DFT (r2SCAN) gives Al2(CO3)3 (P6_3/m, no. 176) an optical dielectric constant calculated with r2SCAN of 2.26.